tetragonal BCo2(101) slab (#140), 6.5-Å-thick slab; SevenNet-0 (machine-learned potential); surface energy γ: 2.3 J m-2
orthorhombic NiSi2Ti(100) slab (#31), 5.7-Å-thick slab; PET-MAD-S 1.6 (machine-learned potential); surface energy γ: 1.6 J m-2
3R-CaSi2(10-11) slab, 16.1-Å-thick slab; DFT-r2SCAN (remark: doubtful: it includes the strain energy of another functional's geometry); surface energy γ: 1.0 J m-2
trigonal Al3N4Y(11-20) slab (#156), 4.9-Å-thick slab; MACE-MPA-0 (machine-learned potential); surface energy γ: 1.3 J m-2
Cu2Sb (P4/nmm), (100) surface, 7.9 Å film; DFT-PBEsol; surface energy γ: 1.0 J m-2
monoclinic Cu5Ni(010) slab (#12), 15.1-Å-thick slab; MEAM (force field); surface energy γ: 1.4 J m-2
Cu3Sn (P63/mmc), (0001) surface, 8.5 Å film; DFT-PBEsol; surface energy γ: 1.1 J m-2
tetragonal AlInN2(110) slab (#122), 8.3-Å-thick slab; PBE+rVV10L (remark: doubtful: it includes the strain energy of another functional's geometry); surface energy γ: 2.0 J m-2
tetragonal AuZr2(001) slab (#139), 17.1-Å-thick slab; LDA (VWN) (remark: doubtful: it includes the strain energy of another functional's geometry); surface energy γ: 2.5 J m-2
hexagonal MoN2W(11-20) slab (#187), 4.3-Å-thick slab; rev-vdW-DF2 (remark: doubtful: it includes the strain energy of another functional's geometry); surface energy γ: 2.4 J m-2
Pt2Ni2GeSi (P3m1), (11-20) surface, 5.9 Å film; DFT-PBEsol; surface energy γ: 1.8 J m-2
cubic B6La(111) slab (#221), 11.9-Å-thick slab; r2SCAN+rVV10 (remark: doubtful: it includes the strain energy of another functional's geometry); surface energy γ: 1.9 J m-2